Calculated properties

Calculations on Hg3Te2Br2 (I213) with r2SCAN+rVV10 yield an average frequency weighted by the Hg partial VDOS of 62 cm^-1, an average frequency weighted by the Te partial VDOS of 114 cm^-1 and an average frequency weighted by the Br partial VDOS of 76 cm^-1.

Calculations on Cu2HgO4 (I41/a) with r²SCAN yield an average frequency weighted by the Cu partial VDOS of 278 cm^-1, an average frequency weighted by the Hg partial VDOS of 87 cm^-1 and an average frequency weighted by the O partial VDOS of 441 cm^-1.

Calculations on FrLuMo2O8 (P-3m1) with r2SCAN+U yield an average frequency weighted by the Fr partial VDOS of 41 cm^-1, an average frequency weighted by the Lu partial VDOS of 131 cm^-1, an average frequency weighted by the Mo partial VDOS of 304 cm^-1 and an average frequency weighted by the O partial VDOS of 413 cm^-1.

Calculations on BaCr2S4 (Pmmn) with r²SCAN yield an average frequency weighted by the Ba partial VDOS of 87 cm^-1, an average frequency weighted by the Cr partial VDOS of 232 cm^-1 and an average frequency weighted by the S partial VDOS of 251 cm^-1.

With r2SCAN+U, we obtain for cerium orthoniobate (C2/c) an average frequency weighted by the Ce partial VDOS of 133 cm^-1, an average frequency weighted by the Nb partial VDOS of 260 cm^-1 and an average frequency weighted by the O partial VDOS of 412 cm^-1.

Calculations on CaTiTeO6 (P-31c) with r²SCAN yield an average frequency weighted by the Ca partial VDOS of 194 cm^-1, an average frequency weighted by the Ti partial VDOS of 310 cm^-1, an average frequency weighted by the Te partial VDOS of 248 cm^-1 and an average frequency weighted by the O partial VDOS of 461 cm^-1.

Calculations on Al2Te2Se (Imm2) with r2SCAN+rVV10 yield an average frequency weighted by the Al partial VDOS of 289 cm^-1, an average frequency weighted by the Te partial VDOS of 106 cm^-1 and an average frequency weighted by the Se partial VDOS of 128 cm^-1.

With r²SCAN, we obtain for diopside (calcium magnesium disilicate) (C2/c) an average frequency weighted by the Ca partial VDOS of 217 cm^-1, an average frequency weighted by the Mg partial VDOS of 337 cm^-1, an average frequency weighted by the Si partial VDOS of 588 cm^-1 and an average frequency weighted by the O partial VDOS of 512 cm^-1.

With r2SCAN+rVV10, we obtain for zinc telluride (P6422) an average frequency weighted by the Zn partial VDOS of 127 cm^-1 and an average frequency weighted by the Te partial VDOS of 113 cm^-1.

With r2SCAN+rVV10, we obtain for C10H8O6Zn (C2/c) an average frequency weighted by the Zn partial VDOS of 171 cm^-1, an average frequency weighted by the H partial VDOS of 1669 cm^-1, an average frequency weighted by the C partial VDOS of 876 cm^-1 and an average frequency weighted by the O partial VDOS of 540 cm^-1.

With r²SCAN, we obtain for HP2-silicon(IV) sulfide an average frequency weighted by the Si partial VDOS of 390 cm^-1 and an average frequency weighted by the S partial VDOS of 263 cm^-1.

With r²SCAN, we obtain for LaCu2F6 (C2/m) an average phonon frequency ⟨ω⟩ of 207 cm^-1, a Debye characteristic temperature from the first moment of the phonon spectrum of 397 K, a largest phonon band gap of 13 cm^-1, a zero-point energy (ZPE) of 38.5 meV atom⁻¹ and a c_v at 298 K of 0.534 J/(g K).

Calculations on Mn2Sc2O7 (Fd-3m) with r2SCAN+U yield an average frequency weighted by the Mn partial VDOS of 352 cm^-1, an average frequency weighted by the Sc partial VDOS of 212 cm^-1 and an average frequency weighted by the O partial VDOS of 469 cm^-1.

With r²SCAN, we obtain for LaCrGe3 (P63/mmc) an average frequency weighted by the La partial VDOS of 105 cm^-1, an average frequency weighted by the Cr partial VDOS of 191 cm^-1 and an average frequency weighted by the Ge partial VDOS of 158 cm^-1.

With r²SCAN, we obtain for CuZr2S4 (Fd-3m) an average frequency weighted by the Cu partial VDOS of 132 cm^-1, an average frequency weighted by the Zr partial VDOS of 145 cm^-1 and an average frequency weighted by the S partial VDOS of 263 cm^-1.

Calculations on Ca3N2 (Ia-3) with r²SCAN yield an average frequency weighted by the Ca partial VDOS of 216 cm^-1 and an average frequency weighted by the N partial VDOS of 357 cm^-1.

With r²SCAN, we obtain for YBi2InO6 (P21/c) an average frequency weighted by the Y partial VDOS of 186 cm^-1, an average frequency weighted by the Bi partial VDOS of 105 cm^-1, an average frequency weighted by the In partial VDOS of 168 cm^-1 and an average frequency weighted by the O partial VDOS of 355 cm^-1.

Calculations on CaSnIrO6 (P-31c) with r²SCAN yield an average frequency weighted by the Ca partial VDOS of 196 cm^-1, an average frequency weighted by the Sn partial VDOS of 194 cm^-1, an average frequency weighted by the Ir partial VDOS of 199 cm^-1 and an average frequency weighted by the O partial VDOS of 451 cm^-1.

Calculations on α-chromium(IV) fluoride (P42/mnm) with r2SCAN+U+rVV10 yield an average frequency weighted by the Cr partial VDOS of 368 cm^-1 and an average frequency weighted by the F partial VDOS of 330 cm^-1.

With r2SCAN+rVV10, we obtain for Sr2GeSe2S2 (Ama2) an average frequency weighted by the Sr partial VDOS of 105 cm^-1, an average frequency weighted by the Ge partial VDOS of 211 cm^-1, an average frequency weighted by the Se partial VDOS of 130 cm^-1 and an average frequency weighted by the S partial VDOS of 238 cm^-1.

With r²SCAN, we obtain for ScFe6Ga6 (Immm) an average frequency weighted by the Sc partial VDOS of 186 cm^-1, an average frequency weighted by the Fe partial VDOS of 229 cm^-1 and an average frequency weighted by the Ga partial VDOS of 158 cm^-1.

With r2SCAN+rVV10, we obtain for AgInSiSe4 (I-4) an average frequency weighted by the Ag partial VDOS of 76 cm^-1, an average frequency weighted by the In partial VDOS of 120 cm^-1, an average frequency weighted by the Si partial VDOS of 362 cm^-1 and an average frequency weighted by the Se partial VDOS of 149 cm^-1.

With r²SCAN, we obtain for ordered Ba0.5Sr0.5AgSeF (P4mm) an average frequency weighted by the Ag partial VDOS of 69 cm^-1, an average frequency weighted by the Ba partial VDOS of 101 cm^-1, an average frequency weighted by the Sr partial VDOS of 118 cm^-1, an average frequency weighted by the Se partial VDOS of 124 cm^-1 and an average frequency weighted by the F partial VDOS of 234 cm^-1.

With r²SCAN, we obtain for BaLa2ZnS5 (I4/mcm) an average frequency weighted by the Ba partial VDOS of 71 cm^-1, an average frequency weighted by the La partial VDOS of 108 cm^-1, an average frequency weighted by the Zn partial VDOS of 158 cm^-1 and an average frequency weighted by the S partial VDOS of 207 cm^-1.